Simulation summary

## Mo2CoNi (space group Pmmm)
r²SCAN+rVV10 results
remark: doubtful
⟨v_F⟩: 3.333 10⁵ m/s

## Pt2Co2SiGe3 (space group Pm)
PET-OMat-S (machine-learned potential) results
enthalpy of formation: -0.4 eV/atom

## TiGeN2O (space group Cm)
DFT (PBEsol) results
mean atomic volume: 14 A^3/atom

## PbAl2ZrO6 (space group P4/mmm)
GW (G₀W₀@PBEsol) results
computed band-gap energy: 3.2 eV

## ordered Hf0.5Zr0.5O2 (space group P21/c)
SevenNet-l3i5 (machine-learned potential) results
mean atomic volume: 13 A^3/atom

## ordered CdSe0.5Te0.5 (space group P3m1)
HSE06@PBE results
computed band-gap energy: 0.8 eV

## ordered Ge1.5Si1.5N4 (space group Cc), biaxially strained by +2.4% in the (001) plane, cell otherwise fixed
DFT (LDA) results
remark: doubtful
directionally averaged hole effective mass (harmonic mean): 1.319 mₑ

## ordered Ga0.5Al0.5N (space group P3m1), (0001) in-plane biaxial strain of +1%
HSE06@PBE results
computed minimum vertical band gap: 4.104 eV